Simulation summary

TiNbTa8Mo2 in No. 2
functional: BLYP
remark: doubtful: it includes the strain energy of another functional's geometry
enthalpy of mixing ΔH_mix from the C2/m end members NbTa4Mo and TiTa4Mo: 1.140 meV per atom